At the r²SCAN level, TiWCo6 [#123] shows a formation energy per atom of -0.01 eV atom⁻¹.
At the r²SCAN level, TiAlB4 [P6/mmm] shows a formation energy per atom of -0.52 eV atom⁻¹.
At the r²SCAN+rVV10 level, Al7As5S3 [#26] shows a formation energy per atom of -0.80 eV atom⁻¹.
At the r²SCAN level, CaAs2O6 [#162] shows a formation energy per atom of -1.93 eV atom⁻¹.
According to GGA-PBEsol, Cu25As2Se10 [#1] has a formation energy per atom of -0.04 eV atom⁻¹.
At the GGA-PBEsol level, LuAl26B54 [#191] shows a formation energy per atom of -0.09 eV atom⁻¹.
At the r²SCAN+rVV10 level, Ca3YF9 [#221] shows a formation energy per atom of -4.28 eV atom⁻¹.
According to r²SCAN, MgZr12Al3 [#229] has a formation energy per atom of -0.23 eV atom⁻¹.
According to r²SCAN+rVV10, GeTe3 [P-3m1] has a formation energy per atom of 0.07 eV atom⁻¹.
At the r²SCAN+U level, Ba2NiNbO6 [#160] shows a formation energy per atom of -2.73 eV atom⁻¹.
At the r²SCAN level, Ca3Mg4Si4 [#71] shows a formation energy per atom of -0.43 eV atom⁻¹.
At the r²SCAN level, MnRhTe [#216] shows a formation energy per atom of -0.45 eV atom⁻¹.